Relaxed structures from a DFT study of these cases:
- an O vacancy with added H near the interface of nitrided SiO2 on the polar faces of 4H-SiC
- an O vacancy near the interface of nitrided SiO2 on the polar faces of 4H-SiC

They can include metastable forms and reference structures, such as a clean host or a free molecule. Learned potentials proposed many of the starting structures, and made any amorphous part.

A periodic cell (C83H4N13O61Si122, charge -3), relaxed in r2SCAN:
283
Lattice="11.0972 0 0 -0.4268 11.089 0 -0.4669 -0.38 26.8402" pbc="T T T"
C 6.023 6.399 0.347
H 7.103 6.582 0.302
C 7.989 0.726 0.534
C 0.347 7.984 0.641
C 2.02 2.058 0.716
C 3.292 7.287 0.71
C 10.137 2.941 0.771
N 8.372 8.875 0.826
N 5.404 9.561 0.835
N 5.005 1.381 0.914
N 7.077 3.601 0.918
C 1.196 5.077 0.862
N 9.259 5.757 0.93
N 2.471 10.274 0.938
N 10.566 10.975 0.896
N 4.137 4.25 0.953
Si 5.032 7.832 1.227
Si 7.1 10.03 1.233
Si 9.754 1.134 1.297
Si 6.683 1.906 1.346
Si 5.791 4.761 1.313
Si 2.036 8.571 1.327
Si 10.084 9.238 1.314
Si 1.573 0.33 1.368
Si 3.737 2.576 1.365
Si 0.759 3.353 1.42
Si 8.773 4.118 1.402
Si 2.917 5.509 1.426
Si 4.152 10.762 1.363
Si -0.187 6.345 1.484
Si 8.662 7.284 1.61
C 9.691 1.152 3.202
C 6.719 1.87 3.229
C 5.861 4.85 3.21
C 5.009 7.778 3.154
C 2.006 8.51 3.224
C 10.157 9.297 3.236
C 7.14 10.043 3.169
C 4.16 10.742 3.245
C 1.6 0.394 3.251
C 3.717 2.594 3.255
C 0.75 3.34 3.284
C 8.834 4.099 3.271
C 2.892 5.568 3.287
C -0.082 6.284 3.333
C 7.954 7.06 3.299
Si 9.721 7.559 3.836
Si 6.703 8.306 3.833
Si 3.726 9.009 3.84
Si 8.856 10.506 3.839
Si 6.291 0.151 3.863
Si 3.304 0.874 3.89
Si 0.308 1.609 3.873
Si 8.416 2.367 3.867
Si 5.437 3.107 3.862
Si 2.457 3.836 3.901
Si 10.556 4.574 3.906
Si 7.552 5.336 3.881
Si 4.599 6.071 3.865
Si 1.608 6.791 3.903
Si 0.74 9.762 3.881
C 8.844 10.485 5.749
C 6.288 0.142 5.771
C 3.302 0.875 5.785
C 0.31 1.607 5.77
C 8.423 2.353 5.769
C 5.442 3.104 5.761
C 2.455 3.835 5.787
C 10.555 4.569 5.791
C 7.563 5.323 5.775
C 4.594 6.062 5.766
C 1.604 6.793 5.795
C 9.706 7.543 5.773
C 6.704 8.287 5.75
C 3.728 9.002 5.758
C 0.746 9.74 5.778
Si 1.591 0.374 6.397
Si 9.7 1.112 6.385
Si 6.716 1.867 6.397
Si 3.739 2.606 6.399
Si 0.741 3.338 6.394
Si 8.84 4.089 6.391
Si 5.863 4.83 6.402
Si 2.89 5.565 6.402
Si -0.122 6.312 6.396
Si 7.997 7.055 6.388
Si 5.011 7.782 6.397
Si 2.023 8.516 6.413
Si 10.127 9.257 6.397
Si 7.14 9.999 6.389
Si 4.154 10.731 6.402
C 1.593 0.377 8.283
C 9.697 1.114 8.272
C 6.712 1.873 8.294
C 3.741 2.613 8.286
C 0.743 3.345 8.281
C 8.835 4.097 8.272
C 5.856 4.83 8.301
C 2.889 5.57 8.29
C -0.122 6.314 8.284
C 7.989 7.052 8.299
C 5.003 7.783 8.298
C 2.016 8.519 8.314
C 10.128 9.27 8.302
C 7.135 10 8.29
C 4.149 10.732 8.304
Si -0.109 -0.096 8.934
Si 7.99 0.635 8.926
Si 5.006 1.373 8.932
Si 2.04 2.094 8.89
Si 10.104 2.849 8.868
Si 7.139 3.603 8.928
Si 4.153 4.337 8.945
Si 1.173 5.101 8.894
Si 9.277 5.815 8.925
Si 6.282 6.556 8.934
Si 0.301 8.031 8.945
Si 8.421 8.78 8.93
Si 5.429 9.503 8.941
Si 3.298 7.291 8.953
Si 2.439 10.241 8.951
C 10.099 2.854 10.723
C -0.103 -0.08 10.848
C 7.991 0.642 10.823
C 5 1.379 10.829
C 2.048 2.089 10.755
C 7.142 3.613 10.827
C 1.172 5.116 10.765
C 9.278 5.815 10.835
C 6.28 6.561 10.841
C 8.42 8.793 10.833
C 5.42 9.498 10.847
C 4.153 4.342 10.862
C 3.289 7.284 10.859
C 0.288 8.035 10.855
C 2.429 10.237 10.861
Si 0.739 3.348 11.182
Si 9.706 1.166 11.441
Si 6.71 1.883 11.439
Si 8.873 4.07 11.447
Si 7.998 7.06 11.437
Si 7.122 10.013 11.45
Si 1.608 0.412 11.51
Si 3.704 2.606 11.471
Si 5.87 4.834 11.475
Si 2.846 5.557 11.503
Si -0.108 6.289 11.495
Si 4.987 7.768 11.493
Si 1.993 8.502 11.492
Si 10.127 9.291 11.475
Si 4.141 10.736 11.466
C 0.738 3.322 12.913
C 9.722 1.177 13.34
C 6.68 1.888 13.316
C 8 7.064 13.311
C 7.116 10.016 13.347
C 3.691 2.613 13.382
C 8.901 4.059 13.374
C 5.905 4.834 13.402
C 2.832 5.508 13.447
C 4.972 7.724 13.427
C 1.965 8.489 13.392
C 10.116 9.315 13.398
C 4.14 10.71 13.366
C 1.601 0.421 13.499
C -0.128 6.256 13.452
Si 6.252 0.163 13.944
Si 8.406 2.362 13.911
Si 2.224 3.74 13.93
Si -0.376 4.387 13.92
Si 7.661 5.336 13.93
Si 3.685 8.983 13.934
Si 8.815 10.562 13.95
Si 3.338 0.891 13.999
Si 0.354 1.82 13.952
Si 5.418 3.128 13.991
Si 9.68 7.586 13.958
Si 6.701 8.27 13.971
Si 4.558 5.969 14.066
Si 1.563 6.73 14.081
Si 0.718 9.758 14.08
C 0.731 3.294 15.234
H 6.715 8.264 15.455
O 3.633 0.969 15.647
O 8.381 2.192 15.566
O 7.917 5.468 15.563
O 3.488 8.919 15.572
O 8.548 10.731 15.595
N 6.297 0.407 15.703
O 4.587 5.701 15.729
N 9.502 7.779 15.689
N 5.38 3.107 15.769
N 0.738 9.428 15.846
N 1.608 6.783 15.894
Si 7.921 0.756 16.183
Si 5.053 1.467 16.292
H 0.713 3.273 16.325
Si 2.126 8.422 16.297
Si 8.966 6.329 16.441
Si 5.024 4.497 16.744
Si -0.627 8.785 16.712
O 10.324 5.447 16.754
Si 0.578 6.264 17.207
O 7.926 0.859 17.773
O 6.133 5.139 17.772
O 8.22 6.768 17.788
O 0.002 7.694 17.762
O 2.575 8.395 17.839
O 4.909 1.524 17.925
O 3.918 3.941 17.853
O 9.76 9.707 17.855
Si 6.884 6.328 18.565
O 1.078 5.657 18.663
O 5.938 7.643 18.717
Si 3.996 2.595 18.762
O 0.253 0.679 18.872
O 2.514 1.983 18.972
Si 9.991 10.484 19.244
Si 7.6 0.374 19.261
O 6.015 10.319 19.313
Si 2.437 8.843 19.364
O 2.039 10.412 19.364
Si 1.713 0.742 19.579
Si 5.512 8.822 19.745
O 8.976 -0.239 19.818
O 7.447 5.825 19.996
O 3.92 8.779 20
O 7.359 1.722 20.12
Si 0.658 6.37 20.093
O 1.397 7.843 20.125
O 4.589 2.82 20.249
O 10.119 6.216 20.345
O -0.394 9.829 20.588
O 8.917 3.839 20.884
Si 8.754 5.474 20.89
O 6.192 8.433 21.145
O 1.44 0.862 21.187
Si 7.893 2.658 21.342
O 1.288 5.634 21.399
Si 5.116 2.631 21.765
O 6.548 3.386 21.907
Si 0.223 10.679 21.854
O 5.43 1.081 22.147
O 7.718 10.212 22.232
O 8.366 5.898 22.402
O 8.58 1.716 22.464
Si 6.585 9.112 22.541
O 10.552 0.069 22.805
O 4.037 3.166 22.82
O 1.28 9.897 22.802
Si 8.978 0.248 23.032
Si 1.381 5.793 23.006
O 5.328 9.83 23.246
O 2.439 6.936 23.433
Si 5.294 0.254 23.54
O 7.099 7.958 23.488
O 1.901 4.399 23.603
O -0.033 6.148 23.683
Si 7.691 6.498 23.742
O 3.729 0.231 23.855
Si 3.229 3.663 24.13
Si 2.057 10.354 24.168
O 6.568 5.554 24.424
O 8.614 -0.017 24.593
O 6.162 0.898 24.756
O 8.815 6.758 24.843
O 4.659 7.263 24.759
Si 3.062 7.52 24.807
O 2.642 9.06 24.911
O 4.217 4.627 24.955
O 1.507 0.119 25.112
O 2.66 2.484 25.062
Si 10.243 6.093 25.091
O -0.032 2.182 25.184
O 8.307 2.371 25.295
Si 5.238 5.835 25.327
O 9.981 4.499 25.365
Si 7.618 0.885 25.532
Si 1.42 1.639 25.7
Si 9.755 2.942 25.808
O 2.575 6.689 26.112
O -0.103 7.162 26.075
H 0.791 4.7 26.611

A periodic cell (C83H4N13O61Si122, charge -1), relaxed in r2SCAN:
283
Lattice="11.0972 0 0 -0.4268 11.089 0 -0.4669 -0.38 26.8402" pbc="T T T"
C 7.993 0.712 0.549
C 2.036 2.054 0.722
C 3.324 7.291 0.723
C 0.241 7.949 0.704
C 10.141 2.939 0.801
C 6.33 6.565 0.782
N 5.019 1.385 0.927
C 1.223 5.061 0.873
N 8.385 8.804 0.882
N 5.421 9.565 0.879
N 10.557 10.972 0.903
N 7.113 3.624 0.957
N 4.198 4.296 0.957
N 9.261 5.826 0.999
N 2.467 10.251 0.95
Si 9.74 1.137 1.31
Si 6.691 1.931 1.349
Si 5.874 4.881 1.335
Si 7.977 7.06 1.33
Si 5.097 7.801 1.287
Si 2.025 8.547 1.344
Si 10.048 9.283 1.292
Si 7.112 10.006 1.251
Si 1.591 0.32 1.372
Si 3.778 2.608 1.358
Si 0.774 3.335 1.428
Si 8.781 4.148 1.423
Si 2.963 5.519 1.423
Si 4.164 10.752 1.368
Si -0.16 6.252 1.474
C 9.693 1.138 3.217
C 6.72 1.867 3.243
C 4.989 7.801 3.232
C 2.007 8.504 3.242
C 10.139 9.243 3.213
C 7.14 10.036 3.19
C 1.589 0.382 3.26
C 3.722 2.601 3.259
C 0.755 3.338 3.297
C 8.841 4.095 3.297
C 5.862 4.835 3.271
C 2.893 5.57 3.298
C -0.108 6.293 3.325
C 8.002 7.069 3.264
C 4.152 10.744 3.259
Si 6.709 8.294 3.849
Si 8.846 10.488 3.84
Si 6.288 0.149 3.873
Si 3.301 0.88 3.889
Si 0.309 1.61 3.883
Si 8.415 2.364 3.882
Si 5.44 3.116 3.88
Si 2.466 3.839 3.908
Si 10.553 4.568 3.918
Si 7.555 5.347 3.895
Si 4.605 6.075 3.891
Si 1.604 6.792 3.906
Si 9.69 7.541 3.896
Si 3.724 9.014 3.875
Si 0.732 9.74 3.873
C 6.285 0.144 5.784
C 3.298 0.882 5.79
C 0.308 1.613 5.781
C 8.421 2.357 5.783
C 5.44 3.1 5.785
C 2.455 3.84 5.799
C 10.557 4.575 5.804
C 7.565 5.331 5.795
C 4.589 6.068 5.794
C 1.597 6.797 5.803
C 9.7 7.543 5.796
C 6.707 8.289 5.774
C 3.715 9.016 5.789
C 0.735 9.742 5.778
C 8.846 10.486 5.756
Si 1.59 0.376 6.394
Si 9.697 1.115 6.388
Si 6.713 1.867 6.406
Si 3.738 2.608 6.404
Si 0.744 3.342 6.403
Si 8.838 4.093 6.396
Si 5.861 4.831 6.409
Si 2.887 5.57 6.408
Si -0.119 6.311 6.405
Si 7.987 7.055 6.407
Si 5.004 7.79 6.408
Si 2.016 8.52 6.421
Si 10.125 9.262 6.405
Si 7.137 10.002 6.398
Si 4.149 10.737 6.41
C 1.591 0.371 8.282
C 9.696 1.111 8.275
C 6.713 1.869 8.306
C 3.74 2.61 8.292
C 0.743 3.343 8.292
C 8.834 4.095 8.279
C 5.856 4.827 8.31
C 2.885 5.568 8.297
C -0.126 6.314 8.291
C 7.988 7.05 8.312
C 5 7.783 8.312
C 2.011 8.517 8.327
C 10.126 9.266 8.309
C 7.134 10.001 8.303
C 4.147 10.735 8.315
Si -0.111 -0.1 8.931
Si 7.992 0.635 8.929
Si 5.005 1.373 8.936
Si 2.042 2.085 8.885
Si 10.099 2.844 8.864
Si 7.138 3.599 8.93
Si 4.152 4.334 8.943
Si 1.171 5.101 8.889
Si 9.274 5.81 8.928
Si 6.279 6.552 8.939
Si 0.298 8.027 8.95
Si 8.418 8.777 8.935
Si 5.427 9.5 8.942
Si 3.295 7.285 8.953
Si 2.437 10.241 8.951
C 10.091 2.842 10.72
C -0.105 -0.092 10.844
C 7.993 0.639 10.834
C 4.998 1.372 10.838
C 2.05 2.074 10.753
C 7.144 3.603 10.833
C 1.17 5.112 10.757
C 9.276 5.806 10.838
C 6.28 6.55 10.843
C 8.42 8.784 10.837
C 5.42 9.489 10.85
C 4.152 4.334 10.859
C 3.285 7.276 10.869
C 0.284 8.023 10.866
C 2.428 10.234 10.87
Si 0.737 3.34 11.155
Si 9.714 1.149 11.438
Si 6.705 1.878 11.441
Si 8.87 4.069 11.44
Si 7.995 7.053 11.439
Si 1.594 0.399 11.501
Si 3.71 2.606 11.462
Si 5.87 4.827 11.478
Si 2.851 5.546 11.492
Si -0.117 6.282 11.49
Si 4.991 7.757 11.495
Si 1.989 8.501 11.491
Si 10.123 9.285 11.479
Si 7.125 10.004 11.454
Si 4.145 10.731 11.462
C 0.738 3.333 12.883
C 9.729 1.175 13.343
C 6.689 1.888 13.315
C 8.001 7.062 13.309
C 7.116 10.013 13.346
C 3.693 2.615 13.376
C 8.904 4.055 13.368
C 5.907 4.836 13.398
C 2.83 5.508 13.438
C 4.972 7.728 13.424
C 1.97 8.49 13.383
C 10.115 9.316 13.396
C 4.14 10.715 13.357
C 1.594 0.42 13.501
C -0.126 6.257 13.453
Si 6.26 0.162 13.946
Si 0.362 1.843 13.906
Si 8.41 2.362 13.934
Si 2.217 3.74 13.897
Si -0.371 4.387 13.909
Si 7.663 5.336 13.932
Si 3.686 8.987 13.939
Si 3.337 0.891 14.006
Si 5.428 3.132 13.992
Si 9.677 7.587 13.968
Si 6.702 8.269 13.977
Si 8.809 10.558 13.952
Si 4.557 5.967 14.063
Si 1.569 6.735 14.09
Si 0.72 9.748 14.08
C 0.739 3.305 15.205
H 6.715 8.265 15.459
O 3.64 0.971 15.633
O 8.391 2.191 15.577
O 7.94 5.461 15.552
O 3.485 8.946 15.566
O 8.56 10.74 15.592
N 6.306 0.407 15.692
O 4.565 5.684 15.709
N 9.497 7.783 15.685
N 5.386 3.105 15.758
N 0.734 9.432 15.835
N 1.628 6.797 15.874
Si 7.925 0.753 16.202
Si 5.062 1.462 16.288
H 0.724 3.279 16.294
Si 2.132 8.438 16.304
Si 8.977 6.326 16.446
Si 5.019 4.494 16.742
O 10.35 5.45 16.708
Si -0.628 8.783 16.715
Si 0.603 6.26 17.188
O 6.119 5.164 17.747
O 0.022 7.688 17.737
O 7.909 0.86 17.783
O 3.91 3.92 17.825
O 8.221 6.76 17.779
O 2.593 8.406 17.832
O 4.901 1.5 17.902
O 9.754 9.692 17.851
O 1.138 5.653 18.618
Si 6.872 6.345 18.557
Si 3.984 2.57 18.735
O 5.949 7.672 18.706
O 0.26 0.657 18.849
O 2.498 1.976 18.947
Si 9.995 10.473 19.244
Si 7.604 0.386 19.289
O 6.016 10.336 19.339
Si 2.455 8.845 19.367
O 2.054 10.411 19.359
Si 1.711 0.733 19.573
O 8.985 -0.24 19.81
Si 5.524 8.832 19.761
O 7.425 5.828 19.98
Si 0.663 6.368 20.041
O 3.932 8.775 20.008
O 7.387 1.74 20.14
O 1.412 7.832 20.098
O 4.627 2.762 20.19
O 10.122 6.2 20.151
O -0.389 9.814 20.581
Si 8.784 5.524 20.817
O 8.872 3.891 20.927
O 1.431 0.854 21.177
O 6.211 8.432 21.158
Si 7.865 2.694 21.376
O 1.189 5.641 21.39
Si 5.077 2.538 21.721
Si 0.212 10.674 21.85
O 6.474 3.349 21.929
O 5.443 1.007 22.129
O 7.643 10.334 22.192
O 8.575 6.142 22.284
H 4.608 5.748 22.401
O 8.589 1.788 22.506
Si 6.599 9.158 22.536
O 3.854 2.956 22.669
O 10.53 0.074 22.782
O 1.26 9.893 22.808
Si 8.963 0.295 23.024
Si 1.269 5.736 23.002
O 5.315 9.79 23.271
Si 5.283 0.216 23.541
O 1.764 4.291 23.501
O 2.305 6.867 23.483
O 7.246 8.077 23.493
Si 7.773 6.573 23.613
O -0.119 6.095 23.726
Si 4.999 5.767 23.823
O 3.72 0.211 23.867
O 6.584 5.537 23.918
Si 3.115 3.559 23.972
Si 2.052 10.325 24.171
O 4.617 7.213 24.476
O 8.617 -0.015 24.587
O 4.187 4.59 24.608
O 6.149 0.868 24.762
Si 3.05 7.482 24.783
O 8.716 6.63 24.893
O 2.639 9.026 24.903
O 1.509 0.079 25.143
O 2.621 2.474 25.052
Si 10.176 6.044 25.134
O -0.062 2.119 25.21
O 8.283 2.353 25.336
O 9.987 4.453 25.445
Si 7.603 0.861 25.527
Si 1.408 1.606 25.698
Si 9.74 2.897 25.828
O 2.641 6.697 26.133
O -0.185 7.118 26.134
H 0.805 4.681 26.623

A periodic cell (C83H4N13O61Si122, charge +1), relaxed in r2SCAN:
283
Lattice="11.0972 0 0 -0.4268 11.089 0 -0.4669 -0.38 26.8402" pbc="T T T"
H 5.758 7.167 0.347
C 6.455 6.292 0.365
C 7.972 0.705 0.523
C 2.01 2.056 0.709
C 3.244 7.3 0.7
C 0.209 7.95 0.684
C 10.135 2.942 0.753
C 1.209 5.057 0.848
N 8.335 8.779 0.824
N 4.978 1.403 0.911
N 7.096 3.582 0.925
N 9.271 5.798 0.949
N 5.349 9.622 0.878
N 2.416 10.264 0.94
N 10.52 10.972 0.874
N 4.157 4.285 0.962
Si 8.047 7.032 1.239
Si 7.097 10.025 1.24
Si 9.717 1.142 1.285
Si 6.671 1.893 1.333
Si 5.829 4.74 1.338
Si 10.019 9.291 1.261
Si 1.54 0.338 1.358
Si 3.722 2.599 1.361
Si 0.754 3.33 1.412
Si 8.786 4.114 1.397
Si 2.921 5.508 1.431
Si 4.761 8.097 1.443
Si 1.937 8.585 1.363
Si 4.079 10.831 1.368
Si -0.158 6.244 1.451
C 1.548 0.388 3.244
C 9.664 1.145 3.19
C 6.688 1.867 3.22
C 3.686 2.605 3.249
C 5.835 4.856 3.22
C 7.928 7.051 3.16
C 4.958 7.802 3.223
C 1.967 8.514 3.242
C 10.095 9.243 3.175
C 7.106 10.041 3.158
C 4.108 10.759 3.248
C 0.725 3.342 3.277
C 8.813 4.091 3.262
C 2.855 5.577 3.285
C -0.143 6.291 3.295
Si 6.698 8.31 3.831
Si 8.818 10.5 3.827
Si 6.253 0.157 3.87
Si 3.253 0.892 3.897
Si 0.275 1.617 3.879
Si 8.387 2.361 3.872
Si 5.405 3.107 3.868
Si 2.427 3.838 3.91
Si 10.525 4.566 3.908
Si 7.533 5.336 3.871
Si 4.556 6.059 3.889
Si 1.561 6.796 3.909
Si 9.65 7.539 3.853
Si 3.657 9.054 3.902
Si 0.683 9.752 3.872
C 9.657 7.542 5.749
C 6.68 8.289 5.736
C 8.815 10.491 5.731
C 6.256 0.148 5.765
C 3.267 0.886 5.782
C 0.279 1.618 5.766
C 8.393 2.361 5.762
C 5.414 3.11 5.759
C 2.426 3.846 5.786
C 10.528 4.577 5.782
C 7.536 5.335 5.759
C 4.562 6.072 5.769
C 1.565 6.801 5.789
C 3.689 9.019 5.781
C 0.701 9.746 5.763
Si 1.558 0.381 6.396
Si 9.669 1.12 6.383
Si 6.689 1.874 6.401
Si 3.71 2.615 6.403
Si 0.714 3.345 6.402
Si 8.812 4.095 6.388
Si 5.837 4.835 6.405
Si 2.856 5.573 6.409
Si -0.155 6.312 6.394
Si 7.959 7.054 6.397
Si 4.981 7.791 6.406
Si 1.979 8.522 6.424
Si 10.09 9.263 6.394
Si 7.111 10.008 6.391
Si 4.123 10.748 6.416
C 1.567 0.374 8.271
C 9.672 1.113 8.259
C 6.689 1.873 8.289
C 3.719 2.615 8.279
C 0.72 3.347 8.278
C 8.809 4.099 8.261
C 5.833 4.832 8.292
C 2.864 5.573 8.283
C -0.152 6.319 8.27
C 7.964 7.053 8.29
C 4.979 7.787 8.294
C 1.989 8.522 8.314
C 10.1 9.266 8.287
C 7.11 10.002 8.283
C 4.124 10.739 8.304
Si -0.134 -0.098 8.927
Si 7.97 0.638 8.924
Si 4.983 1.378 8.936
Si 2.019 2.09 8.883
Si 10.077 2.848 8.858
Si 7.116 3.602 8.928
Si 4.131 4.338 8.943
Si 1.148 5.106 8.884
Si 9.251 5.814 8.924
Si 6.259 6.555 8.937
Si 0.274 8.03 8.946
Si 8.396 8.78 8.93
Si 5.406 9.504 8.941
Si 3.274 7.289 8.952
Si 2.414 10.246 8.954
C 2.034 2.078 10.743
C 10.075 2.846 10.707
C 1.154 5.117 10.746
C -0.121 -0.09 10.832
C 7.975 0.642 10.82
C 4.981 1.376 10.829
C 7.126 3.606 10.822
C 9.26 5.81 10.826
C 6.265 6.553 10.832
C 8.402 8.787 10.824
C 5.402 9.493 10.84
C 4.136 4.338 10.852
C 3.269 7.28 10.858
C 0.268 8.026 10.853
C 2.412 10.238 10.863
Si 0.721 3.344 11.152
Si 9.697 1.152 11.432
Si 6.689 1.882 11.442
Si 8.854 4.073 11.436
Si 7.98 7.057 11.439
Si 1.579 0.403 11.504
Si 3.694 2.609 11.466
Si 5.855 4.831 11.482
Si 2.836 5.55 11.495
Si -0.132 6.285 11.491
Si 4.976 7.759 11.495
Si 1.974 8.503 11.491
Si 10.107 9.288 11.476
Si 7.108 10.008 11.453
Si 4.13 10.736 11.466
C 0.728 3.337 12.876
C 9.717 1.178 13.329
C 6.676 1.892 13.312
C 7.993 7.067 13.304
C 7.103 10.018 13.34
C 3.682 2.619 13.377
C 8.894 4.058 13.355
C 5.9 4.84 13.398
C 2.821 5.511 13.438
C -0.135 6.261 13.448
C 4.962 7.73 13.418
C 1.961 8.492 13.376
C 10.107 9.319 13.386
C 4.13 10.721 13.357
C 1.586 0.424 13.497
Si 0.35 1.846 13.9
Si 8.4 2.365 13.928
Si 2.205 3.743 13.896
Si -0.381 4.39 13.905
Si 7.66 5.34 13.933
Si 3.678 8.991 13.935
Si 8.8 10.56 13.942
Si 6.249 0.169 13.955
Si 3.329 0.896 14.02
Si 5.417 3.136 14
Si 9.671 7.593 13.97
Si 6.693 8.273 13.975
Si 4.551 5.97 14.073
Si 1.561 6.738 14.097
Si 0.712 9.751 14.079
C 0.725 3.304 15.197
O 7.966 5.462 15.546
H 6.706 8.269 15.456
O 3.642 0.979 15.646
O 8.39 2.194 15.568
O 3.486 8.953 15.56
O 8.559 10.738 15.579
N 6.303 0.417 15.702
O 4.577 5.691 15.719
N 9.508 7.786 15.686
N 5.375 3.112 15.763
N 0.736 9.436 15.828
N 1.635 6.803 15.879
Si 7.931 0.754 16.195
Si 5.06 1.475 16.315
H 0.707 3.278 16.286
Si 2.135 8.447 16.302
Si 9.008 6.32 16.444
O 10.381 5.446 16.711
Si -0.618 8.788 16.721
Si 5.036 4.502 16.756
Si 0.621 6.266 17.208
O 6.173 5.14 17.741
O 0.028 7.691 17.748
O 7.955 0.846 17.776
O 8.273 6.745 17.79
O 2.589 8.425 17.831
O 4.926 1.538 17.938
O 3.941 3.948 17.867
O 9.792 9.719 17.858
O 1.162 5.662 18.643
Si 6.931 6.308 18.562
O 5.997 7.627 18.707
Si 4.03 2.613 18.799
O 0.313 0.665 18.902
O 2.557 1.998 19.042
Si 7.649 0.36 19.273
O 6.066 10.306 19.314
Si 10.041 10.476 19.262
Si 2.49 8.85 19.37
O 2.106 10.419 19.4
Si 1.764 0.739 19.627
Si 5.564 8.806 19.73
O 9.027 -0.243 19.833
O 7.515 5.778 19.975
O 3.976 8.756 19.983
O 7.415 1.711 20.128
Si 0.751 6.358 20.09
O 1.459 7.839 20.124
O 4.655 2.862 20.271
O 10.218 6.176 20.294
O -0.35 9.796 20.601
Si 8.853 5.445 20.828
O 9.01 3.814 20.875
O 6.238 8.41 21.135
O 1.483 0.823 21.238
Si 7.981 2.642 21.337
O 1.385 5.651 21.425
Si 5.213 2.637 21.768
O 6.649 3.374 21.926
Si 0.271 10.625 21.874
O 5.497 1.071 22.121
O 7.745 10.206 22.239
O 8.523 5.939 22.337
O 8.672 1.701 22.468
Si 6.615 9.1 22.521
O 1.324 9.833 22.837
O 10.606 -0.007 22.851
O 4.177 3.16 22.886
Si 9.036 0.222 23.023
Si 1.532 5.809 23.022
O 5.357 9.807 23.247
Si 5.325 0.241 23.496
O 2.628 6.93 23.459
O 7.121 7.939 23.478
Si 7.798 6.507 23.64
O 2.063 4.436 23.664
O 0.133 6.17 23.749
O 3.76 0.246 23.816
Si 3.367 3.655 24.18
Si 2.131 10.33 24.16
O 6.702 5.484 24.273
O 8.653 -0.022 24.6
O 6.169 0.881 24.749
O 8.879 6.763 24.794
Si 3.207 7.523 24.837
O 2.802 9.072 24.927
O 4.794 7.19 24.983
O 1.59 0.098 25.138
O 2.729 2.498 25.119
O 4.389 4.57 25.071
Si 10.296 6.09 25.061
O 0.005 2.172 25.18
O 8.314 2.371 25.3
Si 5.492 5.735 25.294
O 10.011 4.501 25.377
Si 7.626 0.876 25.482
Si 1.468 1.63 25.668
Si 9.777 2.931 25.763
O 2.566 6.751 26.138
O -0.133 7.14 26.14
H 0.8 4.671 26.598
